Simulation summary

TiWB2 (Pmc21); HISS; computed band gap: 0.0 eV
Ta₂WMoC₄ (P3m1), (112̄0) surface, t_film = 4.4 Å; HSE06 hybrid DFT; computed band gap: 0.0 eV
Ge₅S₂Se₂Te (Cm), (010) surface, t_film = 3.9 Å; HSE06 hybrid DFT; computed band gap: 1.5 eV
LaNi₂Zn₅ (Immm), (010) surface, t_film = 7.2 Å; HSE06 hybrid DFT; computed band gap: 0.0 eV
In₃Ga₂P₅ (C2); HSE06@PBE; computed band gap: 1.7 eV
Mg₄AuZn₃ (R3̄m), (101̄0) surface, t_film = 5.3 Å; HSE03; computed band gap: 0.0 eV
BaCoRhGe₂ (I4̄m2); optPBE-vdW; computed band gap: 0.0 eV
TaNb₈ (I4/mmm), (100) surface, t_film = 14.7 Å; HSE06 hybrid DFT; computed band gap: 0.0 eV